Ba2ZnF6 (P-3m1, #164) (uniaxial strain ∥ [0001]: +1.5%, transverse dimensions constant) was studied in r2SCAN, where its lowest optical phonon frequency at Γ (imaginary shown as negative) equals -34.34 cm-1, its average high-frequency dielectric constant equals 2.558, its orientationally averaged refractive index in the long-wavelength limit equals 1.599 and its optical birefringence (extraordinary minus ordinary) equals -0.003. Within r2SCAN+D3(BJ), SiP (C2/m, #12) (uniaxial strain ∥ [010]: +3%, transverse dimensions constant) is found to have a lowest optical phonon frequency at Γ (imaginary shown as negative) of 97.50 cm-1. YScCu2Ga2 (P-3m1, #164) (under 3 GPa pressure) was studied in HSE06, where its lowest optical phonon frequency at Γ (imaginary shown as negative) equals 91.89 cm-1. CdCuO2 (I-42d, #122) was studied in r2SCAN, where its lowest optical phonon frequency at Γ (imaginary shown as negative) equals -104.9 cm-1. Ag3PS4 (Pmn21, #31) (+0.5% (001) biaxial strain) was studied in HSE06, where its lowest optical phonon frequency at Γ (imaginary shown as negative) equals 29.61 cm-1. Within r2SCAN+rVV10, AlB2N3 (Cm, #8) (under 5 GPa pressure) is found to have a lowest optical phonon frequency at Γ (imaginary shown as negative) of 153.1 cm-1, an average lattice thermal conductivity at room temperature of 187.4 W/m-K and an average κL at room temperature (isotopically pure) of 196.4 W/m-K. Within MACE-MPA-0 (machine-learned potential), InGaTe2 (I4/mcm, #140) (uniaxial strain ∥ [100]: -1.5%) is found to have a lowest optical phonon frequency at Γ (imaginary shown as negative) of -30.48 cm-1. Within r2SCAN, Pt5Zn (C2/m, #12) is found to have a lowest optical phonon frequency at Γ (imaginary shown as negative) of 65.13 cm-1.